DFT results

SrCu2N2 (P2/m), (110) surface plane, 5.0 Å film by PBEsol → density of states within about 0.2 eV of the Fermi level 0.765 states/eV per atom
Si2CGe (P3m1), (11-20) surface plane, 3.4 Å film by PBEsol → density of states within about 0.2 eV of the Fermi level 0.104 states/eV per atom
WTiO4 (I-4m2), (100) surface, 3.9 Å film by r2SCAN → density of states within about 0.2 eV of the Fermi level 0.469 states/eV per atom
B20 manganese monosilicide, (001) surface plane, 6.7 Å film by LDA → density of states within about 0.2 eV of the Fermi level 0.666 states/eV per atom, spin polarisation near the Fermi level -34.38 %, largest spin moment on one atom 2.765 μB
AgSe, slab model of the (110) surface, about 10 Å thick, with Br for the outermost Se by r2SCAN+SOC → density of states within about 0.2 eV of the Fermi level 0.739 states/eV per atom
HfTiSi2 (Pmn21), (100) surface plane, 5.6 Å film by AM05 → density of states within about 0.2 eV of the Fermi level 0.526 states/eV per atom
indium bismuthide (InBi) (P4/nmm) by MS2 → density of states within about 0.2 eV of the Fermi level 0.276 states/eV per atom, mean Fermi velocity 6.575 10⁵ m/s
TaZrS4 (P2/m), ultrathin sheet, 2 layers by r2SCAN+rVV10 → density of states within about 0.2 eV of the Fermi level 0.357 states/eV per atom
hcp zirconium by RPBE → density of states within about 0.2 eV of the Fermi level 1.015 states/eV per atom
PdCuSn2 (Pnnm), (010) surface, 14.1 Å film by RPBE (remark: doubtful) → density of states within about 0.2 eV of the Fermi level 0.479 states/eV per atom
MnFe6 (C2/m) by PBEsol (remark: doubtful) → density of states within about 0.2 eV of the Fermi level 1.322 states/eV per atom, spin polarisation near the Fermi level 5.24 %, largest spin moment on one atom 1.721 μB
TaNbCP (P-6m2), (11-20) surface, 6.1 Å film by PBEsol (remark: doubtful: the cells may differ in a second way, such as a distortion that only some of them made, so their differences needn't come from the stated change) → density of states within about 0.2 eV of the Fermi level 0.634 states/eV per atom
titanium (Ti) (Fm-3m), (110) surface plane, 7.2 Å film by PBE → density of states within about 0.2 eV of the Fermi level 1.608 states/eV per atom
face-centered cubic palladium, (111) surface plane, 13.4 Å film by PBEsol → density of states within about 0.2 eV of the Fermi level 2.230 states/eV per atom
V2B3 (Cmcm), (001) surface, 6.0 Å film by PBE → density of states within about 0.2 eV of the Fermi level 0.483 states/eV per atom
CoNiB2 (P21/m), (100) surface plane, 11.1 Å film by PBE → density of states within about 0.2 eV of the Fermi level 0.598 states/eV per atom
B2 nickel monoaluminide, (110) surface plane, 6.1 Å film by PW91 → density of states within about 0.2 eV of the Fermi level 0.477 states/eV per atom
C54 titanium digermanide by r2SCAN+rVV10 → density of states within about 0.2 eV of the Fermi level 0.326 states/eV per atom
HfSeTe (P-3m1), ultrathin sheet, 1 layer by r2SCAN → density of states within about 0.2 eV of the Fermi level 0.131 states/eV per atom
AgAl3 (P-6m2), (11-20) surface plane, 4.3 Å film by LDA (remark: doubtful) → density of states within about 0.2 eV of the Fermi level 0.372 states/eV per atom
Ru2PSb (Pmn21), (100) surface plane, 4.7 Å film by PBEsol → density of states within about 0.2 eV of the Fermi level 1.017 states/eV per atom
WC-type niobium nitride by PBE → density of states within about 0.2 eV of the Fermi level 0.113 states/eV per atom
Cu2STe (P4mm) by r2SCAN → density of states within about 0.2 eV of the Fermi level 0.579 states/eV per atom, mean Fermi velocity 4.586 10⁵ m/s
Ti2HfCN2 (I4/mmm), (110) surface plane, 4.4 Å film by PBE → density of states within about 0.2 eV of the Fermi level 0.494 states/eV per atom
hafnium tritelluride (HfTe3) (P21/m), ultrathin sheet, 2 layers by PBE+D3(BJ) → density of states within about 0.2 eV of the Fermi level 0.326 states/eV per atom
TeSe (P4/mmm), (110) surface plane, 11.6 Å film by PBE → density of states within about 0.2 eV of the Fermi level 0.557 states/eV per atom
MgYGa (P-62m), (10-10) surface plane, 12.3 Å film by r2SCAN → density of states within about 0.2 eV of the Fermi level 0.624 states/eV per atom
Si2GeSn (P3m1) by PBE → density of states within about 0.2 eV of the Fermi level 0.112 states/eV per atom
CoNi2Si6 (I4/mmm), (100) surface plane, 5.7 Å film by PBE → density of states within about 0.2 eV of the Fermi level 0.542 states/eV per atom
Hf (Fm-3m), (110) surface, 18.7 Å film by optB86b-vdW → density of states within about 0.2 eV of the Fermi level 1.395 states/eV per atom
CoAl5, slab model of the (001) surface, about 13 Å thick ({111} on the underlying cubic axes), with Ga for the outermost Al by PBEsol → density of states within about 0.2 eV of the Fermi level 0.473 states/eV per atom
AgAl (P-6m2), (11-20) surface plane, 7.4 Å film by PBE → density of states within about 0.2 eV of the Fermi level 0.343 states/eV per atom